First-principles data

Within our DFT code (PBEsol), Si: the Si(001) surface with 1 B, 1 P, 1 Si and 1 H added, structure 253c9a is found to have an E − E_start of -2.53 eV.
tetragonal Ta7Mo2Bi intermetallic (space group P4/nmm) was studied in r2SCAN+rVV10, where its formation energy equals -0.1 eV/atom.
Within r2SCAN+rVV10, against HSE06's band edges, a Te-on-I substitution in monoclinic lithium yttrium iodide (space group C2/m) is found to have a donor level below the CBM of 2.99 eV, an E_A − E_V of 1.51 eV and a distance of the deepest charge transition level from the closer band edge of 1.51 eV.
tetragonal SrScSn intermetallic (space group I4/mmm) was studied in r²SCAN, where its volume equals 31 Å³/atom.
Within r²SCAN, orthorhombic barium rhodium boride Ba2Rh5B4 (space group Fmmm) is found to have a formation energy of -0.5 eV/atom.
Within VASP (PBEsol), the Cu Σ5(310) GB with Hf is found to have an energy of segregation of -1.53 eV per solute, an embrittling potency of -1.43 eV per solute, an E_seg of the least bound solute of -1.53 eV and a grain boundary excess length of 1.10 Å.
Within r2SCAN+rVV10, the (100) surface of YRhTe (space group F-43m) is found to have a surface energy σ of 1.3 J/m^2.
orthorhombic calcium actinium magnesium germanide Ca2AcMg4Ge4 (space group Immm) was studied in r²SCAN, where its formation energy equals -0.6 eV/atom.
The (0001) facet of rhombohedral NaAc4AsTe4 (space group R-3m) was studied in r²SCAN, where its work function φ equals 2.0 eV.
Within r²SCAN, the (0 1 1) facet of orthorhombic calcium neodymium magnesium germanide Ca2NdMg4Ge4 (space group Immm) is found to have a surface energy σ of 0.7 J/m^2.
Within LDA against the same mixture, tetragonal CaMg2Al20 intermetallic (space group P4/nmm) (compare: mixture) is found to have an energy above the competing phase assemblage in the local-density approximation of 21 meV atom⁻¹.
CaC2-type ytterbium dicarbide was studied in r2SCAN+rVV10 (remark: the magnetic order is undecided), where its site magnetic moment (max.) equals 0.31 Bohr magnetons, its μ_0M equals 0.00 T, its absolute value of the spin polarization at E_F equals 0.0 % and its magnetic energy difference ΔE = E_other − E_FM (lowest-energy other order) equals -2 meV per magnetic atom.
Within HSE, ScSbO4 (space group I41md) is found to have a calculated band gap of 3.0 eV.
orthorhombic ThIF3 (space group Pnma) was studied in r2SCAN+rVV10, where its density equals 7.60 g/cm3, its energy relative to competing phases equals 60 meV atom⁻¹ and its E_coh per atom equals 5.72 eV/atom.
tetragonal CsOsSn4 intermetallic (space group I4/mcm) was studied in GGA-PBE, where its magnetization M equals 0.0 μB/atom.
Within an estimate of Eu²⁺'s light (r2SCAN+U ΔSCF and a learned potential's force constants, scaled to measurement), LiSrAlF6 (space group P-31c) is found to have a predicted 5d → 4f emission energy E_em of Eu²⁺ of 3.25 eV.
Within HSE, cubic KFe(CN)3 (space group Fm-3m) is found to have a calculated E_g^dir of 4.46 eV.
Within r2SCAN+rVV10, orthorhombic Be2GaAsTe2 (space group Imm2) is found to have a formation energy of -0.4 eV/atom.
orthorhombic thorium cobalt germanide ThCoGe (space group Pnma) was studied in r²SCAN, where its density equals 10.49 g/cm3, its energy relative to competing phases equals 51 meV atom⁻¹, its E_coh per atom equals 5.40 eV/atom and its density of states at the Fermi level equals 0.16 per eV per atom.
ZnInIO6 (space group P-31c) was studied in HSE, where its calculated E_g^dir equals 2.72 eV.
thorite (thorium(IV) silicate) was studied in r2SCAN+rVV10, where its electron DOS mass equals 2.41 m_0, its effective electron mass m_n* in the direction of lowest mass equals 1.66 m_0, its largest principal value of the conduction-band effective mass tensor equals 3.08 m_0, its energy separation to the next conduction band at the CBM equals 0.26 eV, its hole density-of-states effective mass equals 6.37 m_0 and its effective hole mass m_h* along the direction of smallest mass equals 1.10 m_0.
NiZrS2 (space group P3m1) was studied in r²SCAN, where its magnetization M equals 0.0 μB/atom.
The (1 0 7) facet of tetragonal barium zinc bismuth antimonide BaZnBiSb (space group I4/mmm) was studied in r2SCAN+rVV10, where its surface energy σ equals 0.7 J/m^2.
Within r2SCAN+U, tetragonal potassium manganese oxide KMnO3 (space group P4mm) (remark: the magnetic order is undecided) is found to have a magnetization M of 0.6 μB/atom.
Within LDA, SbO(PO4) (space group C2/c) is found to have a formation energy of -2.1 eV/atom.
a 0.7-micrometre layer of GaP containing 5 × 10¹⁵ dopant atoms per cubic centimetre was studied in VASP (mBJ) (remark: an upper limit), where its log₁₀ tunnelling current density at breakdown equals -20 A/cm².
Within r²SCAN, a neutral O vacancy in tetragonal strontium iron oxide Sr2FeO4 (space group I4/mmm) is found to have a vacancy-induced change in total magnetic moment of 1.52 Bohr magnetons.
ErScIr2 (space group Fm-3m) was studied in r²SCAN, where its formation energy equals -1.0 eV/atom.
GaInP2 on Ge at +1% strain, cation first was studied in GGA-PBEsol, where its strain magnitude in the barrier equals 1.30 %.
rhombohedral barium fluorozirconate (space group R-3) was studied in r²SCAN, where its density equals 4.78 g/cm3 and its E_coh per atom equals 5.76 eV/atom.
The (1 0 1) facet of orthorhombic Lu3Ir intermetallic (space group Pnma) was studied in r²SCAN, where its surface energy σ equals 1.3 J/m^2.
GaN: GaN with 1 Mg, 2 O and 1 H added, and 1 N removed, in charge state −2, structure 88f329 was studied in our DFT code (PBEsol), where its E − E_start equals -1.90 eV.